LaRhCo₂ (space group R3̄m, no. 166) by DFT (PBEsol) => formation energy -0.11 eV/atom
La3Ti3Al2C2 (space group Fmmm) by r2SCAN meta-GGA => formation energy -0.23 eV/atom